{"compound": "Cs2Ac2Se3S", "space_group": "Pm", "method": "HISS", "remark": "doubtful: it includes the strain energy of another functional's geometry", "energy of mixing from CsAcS2 and CsAcSe2 in the R-3m structure [meV/atom]": 3.525}